When AgF6NaPb2 [R3] is calculated with r2SCAN+rVV10, the lowest optical phonon frequency ω_opt(Γ) is 78 cm-1 and the max. Gamma-point phonon frequency (incl. LO/TO splitting) is 374 cm-1.
When AlBCu2S4 [I-4] is calculated with r2SCAN+rVV10, the lowest optical phonon frequency ω_opt(Γ) is 91 cm-1 and the highest zone-centre vibrational wavenumber excluding the longitudinal-optical (LO) shift is 612 cm-1.